First-principles data

SCAN predicts that cubic ordered Si₀.₅Sn₀.₅ (F4̄3m) has an average volume per atom of 27 Å³/atom.
PET-OMat-S (machine-learned potential) gives rock-salt HgS (remark: doubtful: it includes the strain energy of another functional's geometry) a relative total energy (P3221 phase taken as zero) of 164.5 meV per atom.
rev-vdW-DF2 gives L12 PtAu₃ (Pm3̄m) an average volume per atom of 17 Å³/atom.
DFT (PBEsol) gives HfNbAlC (P-3m1) (-1.5% uniaxial strain along [0001]) a DOS near E_F (about ±0.2 eV) of 0.305 states/eV per atom, a strain energy per atom of 2.808 meV per atom and a uniaxial stress (+ tensile, − compressive) of -3.699 GPa.
DFT (PBE) predicts that trigonal ordered Ga₀.₅Al₀.₅N (P3m1) has a calculated E_g^dir of 2.896 eV.
PBE+D3(BJ) gives monoclinic HfSSe (P2₁/m) (+1.6% uniaxial strain along [001]) a length of lattice vector a of 5.954 Å, a cell length b of 3.650 Å, a lattice constant c of 6.425 Å, a D_calc of 6.888 g/cm³, a mean nearest-neighbour distance of 2.579 Å and a minimum distance from Hf to its nearest neighbors of 2.531 Å.
DFT (r2SCAN) gives orthorhombic Mn₂Ni₂N (Cmmm) (at 12 GPa) a DOS near E_F (about ±0.2 eV) of 0.583 states/eV per atom, a spin polarization near the Fermi level of 9.60 % and a largest local magnetic moment (spin contribution) of 3.255 Bohr magnetons.
DFT (PBE) gives orthorhombic Ta₂ZnSn (Pmmm) (remark: doubtful) an average electron speed at the Fermi level of 4.601 10⁵ m/s.
DFT (LDA) predicts that monoclinic SnPbI₄ (P2/m) has a directionally averaged hole effective mass (harmonic mean) of 0.776 m_0.
PET-MAD-S 1.6 (machine-learned potential) predicts that monoclinic NbVMoSi₆ (P2) has an average volume per atom of 13 Å³/atom.
rigid-ion Morse (force field) predicts that tetragonal Zr₃GeO₈ (P4̄m2) (remark: doubtful) has a frequency of the lowest Γ-point optical mode (negative values denote imaginary frequencies) of -183.1 cm-1.
DFT (r2SCAN) gives trigonal ordered Ge₀.₂Si₀.₈C (P3m1) an effective mass of electrons of 0.37 m_0.
DFT (PBEsol) predicts that tetragonal LaYAl₂O₆ (I4̄2m) has an effective mass of electrons of 0.63 m_0.
PBE+D3(BJ) predicts that Sb2SSeI2 (Pmn21) (+2.4% uniaxial strain along [010]) has an average volume per atom of 30 Å³/atom.
PBE+D3(BJ) gives trigonal InGa₇Se₇S (P3m1) (+2% uniaxial strain along [11-20]) a ⟨ε_⊥⟩ of -0.474 %.
DFT (PBE) predicts that Mg4PbP2As2 (P4/mmm) has a DOS near E_F (about ±0.2 eV) of 0.638 states/eV per atom.